ordered In0.5Al0.5Au in P4/mmm | r2SCAN | density: 12.13 g/cm³ | mean distance to the nearest neighbour: 2.898 Å | lattice constant a: 4.429 Å | lattice constant c: 3.740 Å | mean distance from the In site to its 8 nearest neighbours: 2.898 Å
Al2Co6Zr3Y in R3m | r2SCAN | density: 7.331 g/cm³ | mean distance to the nearest neighbour: 2.549 Å | lattice constant a: 5.107 Å | lattice constant c: 23.17 Å | mean distance from Zr to its 16 nearest neighbours: 2.948 Å | mean distance from Y to its 16 nearest neighbours: 2.972 Å
MoNb4Si in Cmmm | r2SCAN | density: 8.187 g/cm³ | mean distance to the nearest neighbour: 2.713 Å | lattice constant a: 4.423 Å | lattice constant b: 13.16 Å | lattice constant c: 3.453 Å | mean distance from Nb to its 14 nearest neighbours: 3.005 Å
TiRh2Li in P4/mmm | r2SCAN | density: 8.093 g/cm³ | mean distance to the nearest neighbour: 2.584 Å | lattice constant a: 3.029 Å | lattice constant c: 5.828 Å | mean distance from the Li site to its 14 nearest neighbours: 2.755 Å
In4IrCuSr2 in Amm2 | r2SCAN | density: 7.611 g/cm³ | mean distance to the nearest neighbour: 2.838 Å | lattice constant a: 7.818 Å | lattice constant b: 4.439 Å | lattice constant c: 11.20 Å | mean distance from the Cu site to its 9 nearest neighbours: 2.929 Å
Zr2O in P-3m1 | r2SCAN | density: 6.828 g/cm³ | mean distance to the nearest neighbour: 2.320 Å | lattice constant a: 3.275 Å | lattice constant c: 5.197 Å | mean distance from the O site to its 6 nearest neighbours: 2.320 Å
Al3CuIrW in P2/m | PBEsol | density: 8.478 g/cm³ | mean distance to the nearest neighbour: 2.607 Å | lattice constant a: 5.229 Å | lattice constant b: 4.290 Å | lattice constant c: 5.231 Å | β of the conventional cell: 119.7 °
PtZn3 in Pmm2 | r2SCAN | density: 11.53 g/cm³ | mean distance to the nearest neighbour: 2.666 Å | lattice constant a: 2.800 Å | lattice constant b: 4.323 Å | lattice constant c: 4.655 Å | mean distance from the Zn site to its 12 nearest neighbours: 2.712 Å
PtPd3Ge2Si2 in Amm2 | r2SCAN | density: 9.871 g/cm³ | mean distance to the nearest neighbour: 2.495 Å | lattice constant a: 3.466 Å | lattice constant b: 6.884 Å | lattice constant c: 10.09 Å | mean distance from the Pd site to its 6 nearest neighbours: 2.569 Å
Zn3Mg3SiO8 in C2/m | r2SCAN | density: 4.811 g/cm³ | mean distance to the nearest neighbour: 1.960 Å | lattice constant a: 8.359 Å | lattice constant b: 8.380 Å | lattice constant c: 5.911 Å | β of the conventional cell: 134.9 °
ScCsSeTe in R3m | r2SCAN | density: 4.876 g/cm³ | mean distance to the nearest neighbour: 3.029 Å | lattice constant a: 4.196 Å | lattice constant c: 25.77 Å | mean distance from the Cs site to its 6 nearest neighbours: 3.673 Å
KMg2Cd2Bi3 in R-3m | r2SCAN | density: 5.989 g/cm³ | mean distance to the nearest neighbour: 2.990 Å | lattice constant a: 4.846 Å | lattice constant c: 38.42 Å | mean distance from the Bi site to its first shell of neighbours: 3.006 Å
Cd5OTe4 in I-4m2 | HSE06 | density: 5.999 g/cm³ | mean distance to the nearest neighbour: 2.670 Å | lattice constant a: 4.475 Å | lattice constant c: 30.09 Å | mean distance from the Te site to its 4 nearest neighbours: 2.820 Å
Ga3Y6In2Si in I4mm | r2SCAN | density: 5.829 g/cm³ | mean distance to the nearest neighbour: 3.112 Å | lattice constant a: 4.835 Å | lattice constant c: 24.38 Å | mean distance from the In site to its 14 nearest neighbours: 3.454 Å
AlRuMo6C4 in P-6m2 | r2SCAN | density: 8.533 g/cm³ | mean distance to the nearest neighbour: 2.218 Å | lattice constant a: 3.018 Å | lattice constant c: 18.54 Å | mean distance from the Mo site to its first shell of neighbours: 2.136 Å
NaTlS in P3m1 | r2SCAN | density: 5.270 g/cm³ | mean distance to the nearest neighbour: 2.769 Å | lattice constant a: 4.085 Å | lattice constant c: 5.656 Å | mean distance from the Na site to its 3 nearest neighbours: 2.731 Å
ordered Mg0.5Hg0.5O in Pmmn | r2SCAN | density: 8.608 g/cm³ | lattice constant a: 3.206 Å
BaNiZnCl6 in P312 | r2SCAN | density: 3.362 g/cm³ | mean distance to the nearest neighbour: 2.490 Å | lattice constant a: 6.364 Å | lattice constant c: 6.675 Å | mean distance from the Cl site to its 2 nearest neighbours: 2.435 Å
NbFeNiIn in Imm2 | r2SCAN | density: 9.051 g/cm³ | mean distance to the nearest neighbour: 2.678 Å | mean distance from In to its 8 nearest neighbours: 2.678 Å
Cd5STe4 in Imm2 | HSE06 | density: 5.537 g/cm³ | mean distance to the nearest neighbour: 2.726 Å | lattice constant a: 4.542 Å | lattice constant b: 22.78 Å | lattice constant c: 6.404 Å | mean distance from Cd to its nearest neighbour: 2.681 Å
Cs3TaO8 in I-42m | PBEsol | density: 5.266 g/cm³ | mean distance to the nearest neighbour: 1.902 Å | lattice constant a: 7.378 Å | lattice constant c: 8.200 Å | mean distance from the Cs site to its first shell of neighbours: 3.184 Å; vs expt.: a = 7.38, c = 8.36 Å (K3CrO8 type)
zinc oxide (ZnO) in R3m | r2SCAN | density: 5.685 g/cm³ | mean distance to the nearest neighbour: 1.976 Å | lattice constant a: 3.236 Å | lattice constant c: 23.59 Å | mean distance from the Zn site to its 4 nearest neighbours: 1.976 Å; vs expt.: ZnO (hexagonal (6mm), P63mc): density = 5.68 g/cm³ (single crystal)
Co5Ni in P4/mmm | r2SCAN | density: 9.071 g/cm³ | mean distance to the nearest neighbour: 2.474 Å | lattice constant a: 2.478 Å | lattice constant c: 10.54 Å | mean distance from the Co site to its 12 nearest neighbours: 2.479 Å
CrCoF6 in R-3 | PBEsol (remark: not the ground state) | density: 3.897 g/cm³ | mean distance to the nearest neighbour: 1.871 Å | lattice constant c: 13.16 Å | mean distance from the Cr site to its 6 nearest neighbours: 1.860 Å